Q: What does SCAN+rVV10 give for As substituting for Se (site 2 of 3) in In2SeS (P3m1) (1 in 9)?
A: The net spin magnetisation per cell is 1.001 Bohr magnetons and the largest atomic spin magnetic moment is 0.221 Bohr magnetons.

Q: What does r2SCAN meta-GGA give for neutral V_Cl in CsMnCl₃ (Pm3̄m) (40-atom simulation cell) (remark: doubtful: the moment doesn't fit the electron count, so bands are partly filled on this k-mesh)?
A: The net spin magnetisation per cell is 0.771 Bohr magnetons and the largest atomic spin magnetic moment is 4.467 Bohr magnetons.